First-principles data

Pd15AuIn4 in P4/mmm was studied in DFT-r2SCAN, where its gold electric field gradient (V_zz) equals 1.11 ×10²¹ V/m², its electric field gradient asymmetry η at the gold nucleus equals 0.00, its magnitude of the Au quadrupole coupling constant equals 14.7 MHz and its highest nuclear quadrupole resonance frequency of gold equals 7.36 MHz.
Au-197 Moessbauer spectrometry of AuGaTe4Zn2 in I-42m was studied in r2SCAN+rVV10, where its quadrupole splitting (QS) at the Au site equals 0.21 mm/s, its gold electric field gradient (V_zz) equals 1.95 ×10²¹ V/m² and its electric field gradient asymmetry η at the gold nucleus equals 0.00.
Within DFT-r2SCAN, Ir-193 Moessbauer spectrometry of Ga3Ir4V in I4/mmm is found to have a quadrupole splitting (QS) at the Ir site of 2.32 mm/s, an iridium electric field gradient (V_zz) of 14.3 ×10²¹ V/m² and an electric field gradient asymmetry η at the iridium nucleus of 0.56.
Nb3Be on amorphous SiO2 was studied in DFT-r2SCAN (remark: a learned potential made the glass), where its work of separation with slabs frozen at the interface geometry equals 2.112 J/m2.
Within DFT-r2SCAN, AgBS2 in R3c (for T = 300 K) is found to have a c-axis lattice thermal conductivity of 0.44 W m-1 K-1.
Within HSE06+SOC, mobile holes (h⁺) in Ca3S8SnSr3 in R-3m is found to have a S (300 K, doping 1e+18 cm⁻³) of 554 μV K⁻¹, a S (300 K, doping 1e+19 cm⁻³) of 358 μV K⁻¹, a S (300 K, doping 1e+20 cm⁻³) of 179 μV K⁻¹ and a S (300 K, doping 1e+21 cm⁻³) of 86 μV K⁻¹.
AuBaSe3Y in Cmcm was studied in HSE06+SOC, where its 900 K thermoelectric power (TEP) without doping equals -19 μV K⁻¹.
Within r2SCAN+rVV10, PtSbSr in P-6m2 is found to have a visible light transmission (VLT) through a 10 nm film of 49 %.